r2SCAN run on InGa2AlP4 (Amm2), Sb substituting for P (site 6 of 6), 1 in 16 finished: length of lattice vector a = 3.964 Å, b-axis lattice constant = 7.935 Å, lattice constant c = 22.47 Å, mean distance between the dopant and its 4 nearest neighbours = 2.596 Å, relative change in volume per atom = 2.408 %
r2SCAN run on Ag2Cu2TeO6 (C2/m), (010) surface, 13.2 Å film (remark: not the ground state) finished: surface formation energy = 0.99 J/m²
PBEsol run on Sr2SnO4 (P42/ncm), substitutional As on the Sn site, 1/4 substitution (remark: doubtful) finished: net spin magnetisation per cell = 0.109 μ_B, highest spin magnetic moment among all atomic sites = 0.021 μ_B
r²SCAN+D3(BJ) run on Ta8Pt (Fmmm) finished: average DOS within approximately ±0.4 eV of the Fermi level = 0.843 states/eV per atom
r²SCAN+D3(BJ)-ATM run on tetradymite-type Bi2Te2Se (R-3m), Br substituting for Te, 1 in 14 finished: substitution energy = -0.22 eV
LDA run on (010) Hf2NiP surface (P21/m), 5.3 Å slab finished: vacuum work function = 3.58 eV
SOGGA11 run on kagome-staircase Ni3V2O8, substitutional Pt on the Ni site (site 2 of 2), 1/6 substitution finished: theoretical ε(lowest unoccupied) − ε(highest occupied) = 0.125 eV
optB88-vdW run on B3NPAs (Cm) finished: theoretical bandgap energy = 0.00 eV
rVV10 run on TaS5 (P21/m), 2D form, 1L (remark: doubtful) finished: vacuum work function = 5.03 eV
r²SCAN+rVV10 run on SrMgPdSi2 (I-4m2), substitutional Co on the Pd site, 1/5 substitution finished: substitution energy = 1.63 eV
PBEsol run on Yb2O2S (P-3m1), neutral O vacancy defect, vs. pure elements, 30 atoms/cell finished: formation energy E_f = 2.23 eV
HISS run on (110) Ti5Zn4Al surface (P4/mmm), 7.9 Å slab (remark: doubtful: it includes the strain energy of another functional's geometry) finished: surface formation energy = 1.73 J/m²
r²SCAN+D3(BJ)-ATM run on Cu2InAlTe4 (I-4), substitutional Ge on the In site, 1/5 substitution (remark: doubtful) finished: net spin magnetisation per cell = 0.940 μ_B
optB88-vdW run on (10-10) Au5Cu surface (P-62m), 4.2 Å slab finished: average DOS within approximately ±0.2 eV of the Fermi level = 0.253 states/eV per atom
r2SCAN run on TiMn2Sb (Fm-3m), neutral Mn vacancy defect, cell size N_atoms = 32 (remark: doubtful) finished: average DOS within approximately ±0.4 eV of the Fermi level = 0.412 states/eV per atom, spin polarisation in the vicinity of the Fermi level = -40.80 %, net spin magnetisation per cell = 37.06 μ_B, highest spin magnetic moment among all atomic sites = 3.512 μ_B
SOGGA run on tetragonal SrTiO3 (I4/mcm), substitutional F on the O site (6-fold site), 1/24 substitution (remark: doubtful: it includes the strain energy of another functional's geometry) finished: substitution energy = -0.51 eV
MACE-MPA-0 (machine-learned potential) run on Y4Sb3Bi (Pm-3m), substitutional As on the Bi site, 1/4 substitution finished: substitution energy = -1.23 eV
r²SCAN+SOC run on PtNiAgAl3 (P3m1), neutral Ag self-interstitial, cell size N_atoms = 24 (remark: doubtful: a label or description may not fit the structure that was computed) finished: average DOS within approximately ±0.4 eV of the Fermi level = 0.337 states/eV per atom
r2SCAN run on YAlN2 (Pna21), Pb substituting for Y, 1 in 8 finished: net spin magnetisation per cell = 1 μ_B, highest spin magnetic moment among all atomic sites = 0.243 μ_B
PBEsol run on Nb3V3Pt2 (R32) finished: compression modulus = 227 GPa
M05 run on K2TlAgH4 (Imm2) finished: absorption edge at α = 10 μm⁻¹ = 3.635 eV, R at 589 nm = 17.26 %, refractive index at a wavelength of 589 nm = 2.421, imaginary refractive index (589 nm) = 0.000, refractive index at a wavelength of 193 nm = 1.225, imaginary refractive index (193 nm) = 1.134
PBEsol run on FeCoNiAl (F-43m), neutral Al-on-Fe antisite defect, cell size N_atoms = 32 finished: average DOS within approximately ±0.4 eV of the Fermi level = 0.905 states/eV per atom, spin polarisation in the vicinity of the Fermi level = -53.00 %, net spin magnetisation per cell = 30.75 μ_B, highest spin magnetic moment among all atomic sites = 2.739 μ_B
r2SCAN run on antifluorite Mg2Ge (Fm-3m), substitutional Cr on the Mg site, 1/32 substitution finished: length of lattice vector a = 6.357 Å, mean distance between the dopant and its 4 nearest neighbours = 2.727 Å, relative change in volume per atom = -0.448 %
r2SCAN run on LaY2ScP4 (P2/m) finished: length of lattice vector a = 6.980 Å, b-axis lattice constant = 4.038 Å, lattice constant c = 6.990 Å